Computed values

Formula; System; Functional; Effective coordination number of O; Mean bond length of O [Å]
antipolar orthorhombic (Pbca) ZrO2 with Al on 6.25% of the cation sites, Ge on 3.12% of the cation sites and compensating vacancies on 1.56% of the O sites; stress-free, one quasi-random Zr29Al2GeO63 cell; r2SCAN+rVV10; 3.3; 2.114